| crystal | symmetry | method | remark | E_mix (ref. Sc2Pt4Zn3 and Sc2Pd4Zn3, both C2/m) [meV atom⁻¹] |
|---|---|---|---|---|
| Zn3PtPd3Sc2 | Cm, #8 | WC | doubtful: it includes the strain energy of another functional's geometry | -8.540 |
| Zn3Pt2Pd2Sc2 | Cm, #8 | vdW-DF2 | doubtful: it includes the strain energy of another functional's geometry | -13.21 |